An O atom (in C3H9HfO3; bonded to C and Hf; accepting an H bond from O; one of 2 alike) of reacted Hf(OMe)4 (split into C3H9HfO3 (on O and Si) and CH3O (on Si)) on dehydrated amorphous SiO2 surface exposing strained silicon atoms and bearing 1.4 free OH groups per square nanometer (θ = 0.69 nm⁻²) was studied in r²SCAN on r²SCAN+rVV10 geometries (remark: one small patch, and a learned potential made the glass; the surface is metastable, as it has a lower form; other products may be lower), where its atoms-in-molecules (AIM) charge on O in the ground state equals -1.25 e, its Bader charge on core-ionised O, counting the hole's positive charge equals -0.72 e, its change in adsorbate Bader electron population from the ground state to the core-hole state (overestimates electron transfer) equals 0.19 and its difference between the highest and lowest initial-state O 1s shifts of like atoms equals 0.20 eV.